Simulation summary

Rh4 Sc1 (C2/m, no. 12), La on the Sc site (La_{Sc}), site fraction 1/6 | AM05 | density of states within about 0.4 eV of the Fermi energy: 1.130 states/eV per atom
Ga1 Ge2 Si13 W8 (I4mm, no. 107), close dopant pair | DFT (PBEsol) | density of states within about 0.4 eV of the Fermi energy: 0.204 states/eV per atom
filled skutterudite BaFe₄Sb₁₂, neutral Sb vacancy (V_{Sb}), 34-site supercell | DFT (PBEsol) | density of states within about 0.4 eV of the Fermi energy: 0.794 states/eV per atom | spin polarisation in the vicinity of the Fermi level: -8.04 % | net spin magnetization integrated over the cell: 0.698 Bohr magnetons | largest on-site spin moment: 0.248 Bohr magnetons
Hf3 Pt2 Se10 (C2/m, no. 12) | rVV10 | mean atomic volume: 24.9 Å^3/atom
Hf5 Sb3 (Fmmm, no. 69), neutral Sb vacancy (V_{Sb}) (10-fold site), 32-atom simulation cell, Hf-rich chemical potentials | DFT (PBEsol) | defect formation enthalpy ΔHf: 3.62 eV
In8 S2 Se3 Te3 (Pm, no. 6), Zn on the In site (Zn_{In}) (site 7 of 8), site fraction 1/16 | rVV10 | ΔE_sub: 0.34 eV
Al2 Sc1 (P6/mmm, no. 191), (112̄0) slab, film thickness 8.9 Å | WC | work function Φ: 4.19 eV
Ir1 Mg1 Ru1 Ta1 (F4̄3m, no. 216) | HISS | calculated band gap: 0.83 eV
Ag2 Fe1 La5 (Pbam, no. 55) | HSE06 hybrid DFT | calculated band gap: 0.00 eV
C1 La3 Sb1 (P6₃/mmc, no. 194), (101̄0) slab, film thickness 6.0 Å | PET-MAD-S 1.6 (machine-learned potential) | surface energy per unit area: 0.56 J m⁻²
delafossite PdCoO₂, Pt on the Pd site (Pt_{Pd}), 25% Pt substitution | PBEsol+DMFT | highest long-lived on-site d-electron moment in the paramagnetic (PM) phase: 0.063 Bohr magnetons | maximum equal-time d-shell moment: 1.035 Bohr magnetons
perovskite rubidium manganese fluoride | PBEsol+U (remark: not the ground state) | largest on-site spin moment: 4.666 Bohr magnetons